ordered W₀.₅Mo₀.₅SSe (space group P6̄m2), +0.5% uniaxial strain along [1-100] by DFT (LDA) → harmonic mean of the directional hole effective masses 0.696 m_e, strain energy per atom 0.310 meV atom⁻¹, uniaxial stress (tension positive) 1.082 GPa
Ag5 Cu1 Sn6 (space group P3̄m1) by DFT-PBE → DOS near EF (about ±0.4 eV) 0.375 states/eV per atom
ordered Mg₀.₃₇₅Zn₀.₆₂₅S (space group Pm), +2% biaxial strain in the (100) plane by DFT (r2SCAN) → effective mass of electrons 0.22 m_e
S5 Se1 Zn6 (space group P3m1), +1.5% biaxial strain in the (0001) plane, other dimensions held by Stillinger-Weber (force field) → strain energy per atom 4.928 meV atom⁻¹, average in-plane normal stress (+ tensile, − compressive) 2.554 GPa
ordered Sn₀.₅Ge₀.₅Te (space group P2/m), P2/m order by HSE03 → calculated energy band gap 0.00 eV
Mo4S7Se (space group P3m1), at 2 GPa by optB88-vdW → harmonic mean of the directional hole effective masses 0.836 m_e
C3Si2 (space group R3m) by revTPSS → calculated energy band gap 0.15 eV
B1 Ga1 P2 (space group R3m) by DFT-PBEsol → formation energy -0.16 eV per atom
Bi1 Cu1 O2 (space group P3m1), at 16 GPa by mBJ → effective mass of electrons 0.66 m_e
Al2AsSb (space group R3m) by DFT (LDA) → formation energy -0.28 eV per atom
ordered Hf₀.₂₅Zr₀.₂₅Ti₀.₅N (space group Fmmm) by DFT (r2SCAN) → mass density 8.104 g/cm^3, mean nearest-neighbour distance 2.195 Å
Mn2 Ni5 Pt1 (space group P4/mmm) by PET-OMat-S (machine-learned potential) → GH 91.53 GPa, Young's modulus E in the Hill approximation 232.1 GPa, elastic stiffness coefficient c11 241.9 GPa, elastic stiffness coefficient c12 129.0 GPa, elastic stiffness coefficient c13 131.6 GPa, elastic stiffness coefficient c33 234.0 GPa
zinc-blende iron mononitride by DFT-PBE (remark: doubtful) → unit-cell parameter a 4.250 Å, mass density 6.044 g/cm^3, mean nearest-neighbour distance 1.840 Å, d_min(Fe–first shell) 1.840 Å, longest center-to-vertex distance in the Fe coordination polyhedron 1.840 Å [observed: a = 4.33 Å (γ″, zincblende)]
Mn1 Na4 O4 Tl1 (space group Pmn2₁) by DFT (r2SCAN) → maximum spin magnetic moment on a single atom 3.600 μ_B
Mn2SO4 (space group P2/c), on the lattice of Zn2SO4 by DFT-PBE → total magnetic moment per atom 1.43 μB per atom
Co2 Sn1 Tm6 (space group Immm) by DFT-PBE → mean atomic volume 24.0 Å^3/atom